DFT results

At the rMS-RPBEl level, a 2D sheet of lithium hexachloroiridate(IV) in R$\bar{3}$ (2-layer stack) shows a WF of 6.82 eV. At the hybrid DFT (HSE06) level, substitutional Be on the Al site (Be$_{\mathrm{Al}}$) (next to 2 As and 2 P) in ordered In$_{0.25}$Al$_{0.75}$P$_{0.5}$As$_{0.5}$ in P$\bar{4}$m2 (1 out of 12) (remark: doubtful: differences from other cells or methods may come from unequal k-meshes, smearings or other settings) shows a calculated width of the largest electronic gap close to E$_F$ of 1.418 eV. At the hybrid DFT (HSE06) level, the neutral W vacancy (V$_{\mathrm{W}}$) (site 2 of 3) in NbTa$_2$W$_5$ in Pmm2 (supercell size: 32 atoms) shows an electronic density of states near the Fermi level (within about 0.4 eV) of 0.633 states/eV per atom. According to DFT (PBEsol), substitutional Au on the Ni site (Au$_{\mathrm{Ni}}$) in Co$_2$NiPt$_3$ in P4/mmm (12.5% Au-doped) has a lattice parameter along the a axis of 2.677 Å, a lattice parameter c of 21.89 Å, a mean dopant–neighbour distance over the 12 closest atoms of 2.703 Å and a volumetric strain based on volume per atom of 1.238 %. According to DFT (r2SCAN), substitutional Sn on the Ga site (Sn$_{\mathrm{Ga}}$) (site 1 of 2) in As$_7$Ga$_2$In$_5$ in Cm (1 out of 6) (remark: doubtful) has a ΔE$_{sub}$ of 0.77 eV. According to hybrid DFT (HSE06), substitutional Au on the Ni site (Au$_{\mathrm{Ni}}$) (site 1 of 3) in Ni$_7$Sn in P$\bar{6}$m2 (1 out of 21) has an electronic density of states near the Fermi level (within about 0.4 eV) of 0.321 states/eV per atom, a near-E$_F$ spin polarization of -19.41 %, a total magnetic moment per cell of 14.52 μB and a largest local magnetic moment (spin contribution) of 0.900 μB. At the rVV10 level, a 2D sheet of PtS$_4$V in C2/m (1-layer) shows a formation energy per atom of -0.59 eV per atom. According to hybrid DFT (HSE06), the neutral Y self-interstitial (Y$_{\mathrm{i}}$) in CuSiY in P6$_3$/mmc (24-atom supercell, referenced to the pure elements) (remark: doubtful: it includes the strain energy of another functional's geometry) has a formation enthalpy of 3.69 eV. At the DFT (PBEsol) level, the (110) face of MoPdTiZr in F$\bar{4}$3m (film 9.1 angstroms in thickness) shows a WF of 4.38 eV. At the DFT (r2SCAN) level, CaMo6S8 in R-3 shows an electronic density of states near the Fermi level (within about 0.4 eV) of 0.514 states/eV per atom. At the DFT (PBEsol) level, the neutral Be vacancy (V$_{\mathrm{Be}}$) (10-fold site) in Be$_{12}$Nb in I4/mmm (52-atom cell, Nb-rich growth conditions) shows a formation enthalpy of 1.71 eV. According to optPBE-vdW, the (11$\bar{2}$0) face of N$_2$VY in P6$_3$/mmc (film 4.6 angstroms in thickness) (remark: doubtful: it includes the strain energy of another functional's geometry) has a surface energy of 1.98 J m-2. According to DFT-LDA, the (100) face of ordered Sn$_{0.25}$Si$_{0.75}$ in Pmmn (12.1 Å layer with hydrogen surface passivation) has an electron affinity (EA) of 3.78 eV. According to r2SCAN+rVV10, the (010) face of AsCdPPb in Cc (film 12.9 angstroms in thickness) (remark: doubtful: it includes the strain energy of another functional's geometry) has a surface energy of 0.65 J m-2. According to BEEF-vdW, substitutional Zn on the Cd site (Zn$_{\mathrm{Cd}}$) (site 2 of 6) in cadmium oxide in P3m1 (1 out of 24) (remark: doubtful: it includes the strain energy of another functional's geometry) has a ΔE$_{sub}$ of -0.67 eV. At the PBE0-1/3 level, substitutional Y on the Ca site (Y$_{\mathrm{Ca}}$) in CaCl$_3$Li in R3c (1 out of 6) shows a calculated width of the largest electronic gap close to E$_F$ of 5.932 eV, a calculated energy gap between occupied and unoccupied states of 2.527 eV, a total magnetic moment per cell of 1 μB and a largest local magnetic moment (spin contribution) of 0.538 μB. According to TASK, the (10$\bar{1}$1) face of In$_6$Sn$_7$ in R$\bar{3}$m (film 10.9 angstroms in thickness) has an electronic density of states near the Fermi level (within about 0.2 eV) of 0.422 states/eV per atom. At the DFT (PBEsol) level, the neutral Cu self-interstitial (Cu$_{\mathrm{i}}$) in Au$_7$CuIn$_2$Sb$_2$ in C2/m (supercell size: 24 atoms) (remark: doubtful: the cells may differ in a second way, such as a distortion that only some of them made, so their differences needn't come from the stated change) shows a largest displacement magnitude among host-lattice atoms of 1.442 Å. At the DFT (PBEsol) level, Ir$_3$Mn in Pm$\bar{3}$m shows an electronic density of states near the Fermi level (within about 0.4 eV) of 0.953 states/eV per atom, a near-E$_F$ spin polarization of 35.52 %, a largest local magnetic moment (spin contribution) of 2.288 μB, a magnetocrystalline anisotropy energy (MAE, easy axis positive) of 0.000 meV atom⁻¹, a magneto-crystalline anisotropy energy (MAE) per volume (positive values favour an easy axis) of 0.000 MJ/m³ and an orbital magnetic moment μ$_L$ of the most magnetic species of 0.127 μB. According to r2SCAN+D3(BJ), a neutral Cu interstitial in PbCdBr2I2 in C2/m (36-atom cell, from the pure elements) has a formation enthalpy of 2.28 eV. According to HSEsol, V2O3 in C2/m has an electronic density of states near the Fermi level (within about 0.2 eV) of 0.213 states/eV per atom. At the r2SCAN+D3(BJ) level, HfS$_2$Se$_{10}$Zr$_5$ in P1 shows a formation energy per atom of -1.63 eV per atom. According to DFT (r2SCAN), substitutional Al on the Ga site (Al$_{\mathrm{Ga}}$) (next to 1 Ga and 3 Ir) in Ga$_3$IrSc$_3$ in C2/m (1 out of 18) has an electronic density of states near the Fermi level (within about 0.4 eV) of 0.613 states/eV per atom. At the PET-OMat-S+D3(BJ) (machine-learned potential) level, ordered SrYCuSe$_{0.5}$S$_{0.5}$Te$_2$ in Amm2 shows a polycrystalline shear modulus in the Voigt-Reuss-Hill approximation of 31.73 GPa, an E$_{VRH}$ of 78.98 GPa, a maximum zone-centre vibrational frequency of the computational cell of 268.2 cm-1, an E$_{mix}$ (ref. SrYCuSeTe$_2$ and SrYCuSTe$_2$, both Cmcm) of 0.628 meV atom⁻¹, a ν (Hill average) of 0.245 and a longitudinal wave velocity of the polycrystalline aggregate of 3.987 km/s.